Simulation summary

With r2SCAN, we obtain for Y2Rh3In5 (Cmc21, #36) a r2SCAN plasma frequency of 3.05 eV, a r2SCAN resistivity of a square wire of width 8 nm at 300 K of 40.1 uOhm cm, a phonon-limited resistivity at 77 K from the Ziman formula (r2SCAN) of 13.18 uOhm cm, an electron transport lifetime τtr at 300 K (Drude model, r2SCAN) of 8.2 fs, a phonon-limited temperature coefficient of resistivity α (r2SCAN, 300 K) of 0.345 % per K and a resistivity anisotropy ρ_max/ρ_min of 5.50.
With r2SCAN, we obtain for ordered Mg1.5Hg0.5Au (P4/mmm, #123) a r2SCAN plasma frequency of 8.64 eV, a r2SCAN resistivity of a square wire of width 8 nm at 300 K of 14.6 uOhm cm, a phonon-limited resistivity at 77 K from the Ziman formula (r2SCAN) of 1.60 uOhm cm, an electron transport lifetime τtr at 300 K (Drude model, r2SCAN) of 9.1 fs, a phonon-limited temperature coefficient of resistivity α (r2SCAN, 300 K) of 0.343 % per K and a resistivity anisotropy ρ_max/ρ_min of 1.10.